Computed values

molybdenum phosphide [P-6m2, #187], palladium diffusion via vacancies, occupying the Mo lattice site, associated with a missing Mo atom
functional: DFT-r2SCAN
remark: a structure wasn't relaxed in its final electronic state
Bader charge on Pd in the most stable configuration: -0.01 e
magnetic moment of the palladium atom in the minimum-energy configuration: 0 μB
defect-induced volume change upon relaxation, lowest-energy state: 0.0 Å³
minimum Pd-P distance in the ground state: 2.49 Å
minimum Pd-Mo distance in the ground state: 3.17 Å

bare Pd(111), surface Pd atom (bonded to 9 Pd, and to O of the adsorbate; 0.1 Å above the adsorbate-free surface's top heavy atom) beside intact adsorbed MoO2Cl2, coverage 0.95 per nm²
functional: r2SCAN on r2SCAN+rVV10 geometries
remark: at best metastable, as a reacted form is lower
net Bader charge of the palladium atom in the ground state: 0.08 e
Pd Bader charge (core-hole state, incl. hole charge): 0.25 e